DFT results

Task: estimate the MS-PBEl result for a neutral O interstitial (Oᵢ) in Cr₅V₃ in P4/mmm (in the chromium-rich limit, using a cell of 32 atoms) (remark: doubtful: it includes the strain energy of another functional's geometry).
Answer: defect formation energy -0.62 eV

Q: What does r2SCAN give for a neutral N interstitial in La2Pt2Pd4B in I4/mmm (36-atom cell)?
A: The largest shift of a host atom is 0.420 Å.

Q: What does PBEsol+D3(BJ) give for the (110) surface of Cu2CdGeSe4 in Pmn21 (10.4 Å film) (remark: doubtful: it includes the strain energy of another functional's geometry)?
A: The surface energy is 0.50 J/m2.

Q: What does PBEsol give for AlCo₄Ti₅ (110) in P4/mmm (4.1 Å thin film)?
A: The mean distance to the nearest neighbour is 2.379 Å, the distance between the film's outermost nuclei is 2.186 Å and the shortest distance between two atoms is 2.302 Å.

Task: estimate the MGGAC result for the (010) surface of Rb2AuCuTe2 in C2/m (8.1 Å film).
Answer: electron affinity 2.95 eV

Task: estimate the PBEsol result for the (110) surface of Heusler YCu2In in Fm-3m (9.2 Å film).
Answer: calculated band gap 0.00 eV

Task: estimate the r2SCAN result for NaLiC2N2 in Pmc21.
Answer: energy of formation -0.34 eV/atom

Task: estimate the PET-OMat-S (machine-learned potential) result for a neutral S-on-Pb antisite (site 3 of 3) in PbCdS2 in P1 (24-atom cell, from the pure elements).
Answer: defect formation energy 1.78 eV